At the r2SCAN on HSE06 geometries level, the W–vacancy complex (W$_\text{In}$–V$_\text{Ga}$) in ZnGaInO$_{4}$ (No. 10) (Ga and Zn ordered in rows, charge -1, spin 1/2, on the In site with 6 O at a mean 2.19 Å, about C1 symmetry, nucleus: Ga with 5 O at 1.79 to 2.14 Å, 3.62 Å from the atom with the most spin) (remark: sensitive to the k-mesh; the sign means little, as η is near 1) shows a ⁶⁹Ga quadrupolar coupling constant C$_{Q}$ of -39.2 MHz.